First-principles data

| crystal | space group | functional | result |
|---|---|---|---|
| W2Cr2CN3 | P-6m2 | HSE | elastic tensor component C33 903.3 GPa; elastic tensor component C44 181.8 GPa; Poisson's ratio from the Hill-averaged bulk and shear moduli 0.243 |
| MoRh6Ga | P4/mmm | GGA-PBEsol | elastic tensor component C33 424.9 GPa; elastic tensor component C44 194.1 GPa; Poisson's ratio from the Hill-averaged bulk and shear moduli 0.280; speed of sound (longitudinal, polycrystalline) 6.238 km s⁻¹; aggregate shear-wave velocity V_S 3.451 km s⁻¹; θ_D from elastic constants 478.5 K |
| CaLa2CBi | P4/mmm, #123 | GGA-PBEsol | elastic tensor component C33 113.5 GPa; elastic tensor component C44 39.79 GPa; Poisson's ratio from the Hill-averaged bulk and shear moduli 0.231 |
| Hf2Co3Ge | P63/mmc, #194 | GGA-PBEsol | elastic tensor component C33 361.4 GPa; elastic tensor component C44 53.03 GPa; Poisson's ratio from the Hill-averaged bulk and shear moduli 0.309; speed of sound (longitudinal, polycrystalline) 5.096 km s⁻¹; aggregate shear-wave velocity V_S 2.677 km s⁻¹; θ_D from elastic constants 373.9 K |